DFT results

When an O atom (bonded to 1 In and 2 Ga; 3.25 Å from the defect) at interstitial H (charge +1; as a hydroxyl; nearest metals Ga at 2.3 Å, Zn at 2.6 Å, Zn at 2.8 Å, Ga at 3.3 Å and In at 3.5 Å) in low-density amorphous InGaZnO₄ (5.24 g/cm³) is calculated with LAK on r²SCAN geometries (remark: such values missed their lab check; a learned potential made the glass), the quadrupole coupling C_Q of ¹⁷O is 4.13 MHz. We ran LAK on r²SCAN geometries on an O atom (bonded to 1 In and 3 Zn; 2.51 Å from the defect) at an O vacancy holding one H (charge -1; as H on metal; the missing O was bonded to 2 In and 2 Zn; nearest metals In at 1.6 Å, In at 1.9 Å, In at 2.5 Å, Zn at 2.5 Å and Zn at 2.8 Å) in amorphous In-Ga-Zn oxide (In:Ga:Zn = 5:1:6) (remark: such values missed their lab check; a learned potential made the glass; it may ionize in a larger cell; metals trap two of the electrons, and in HSE06 such forms are almost never as stable as charge +1; includes a lasting rearrangement of the glass) and found that its quadrupole coupling C_Q of ¹⁷O is 2.17 MHz.